Simulation summary

B3LYP-D4/C-PCM run on the second transition state in the aqueous cleavage of the Si-O bond of SiF3-OSn(OH)3 (a cluster model of a silicate of Sn) by water, 3 further explicit waters, in pure water, associative path; at this point: H transfer finished: internuclear distance of the scissile Si–O bond to the leaving group = 1.619 Å, imaginary frequency (absolute value) = 652 cm^-1